Calculated properties

| Crystal | Symmetry | System | Method | Result |
|---|---|---|---|---|
| RbTlInNbTe4 | I222 | - | GGA-PBEsol | lowest Γ-point phonon frequency excluding acoustic modes (imaginary reported as negative) 17.40 1/cm |
| La₂CuNi₂ | Immm, #71 | - | HSE | DOS near EF (about ±0.2 eV) 0.609 states/eV per atom |
| ZrHf₂Ru | P4mm, #99 | - | DFT-LDA | atomic volume 18.5 Å³ per atom |
| TaWGeSi₃ | P4mm, #99 | under biaxial strain of +0.8% in the (100) plane | GGA-PBEsol | DOS near EF (about ±0.2 eV) 0.236 states/eV per atom; E_strain 2.079 meV per atom; avg. in-plane stress (+ = tension) 2.998 GPa |